{"compound": "clean Ge(001)-2x1", "system": "reaction GeCl4(g) → GeCl3* + Cl* (dissociative adsorption; the two halves go to facing atoms of two dimer rows) at whichever two nearby dimer atoms give the lowest path (bare Ge and bare Ge), 2.56 nm² slab cell", "method": "r²SCAN+rVV10", "new Ge-Ge bond length in the product [Å]": 2.47, "Cl-Ge bond length of the newly formed bond in the product [Å]": 2.22}